DFT results

r2SCAN run on HfZrO4 (Cmmm), Au on Hf's site (remark: the spin is unsure) finished: local moment on the Au atom (charge -2, in its PAW sphere) = 0.54 μB
r2SCAN run on sinoite (disilicon dinitride oxide), gold substituting for silicon (Au_{Si}) (remark: the spin is unsure) finished: local moment on the Au atom (charge +2, in its PAW sphere) = 0.16 μB, local moment on the Au atom (charge 0, in its PAW sphere) = 0.26 μB, local moment on the Au atom (charge -2, in its PAW sphere) = 0.40 μB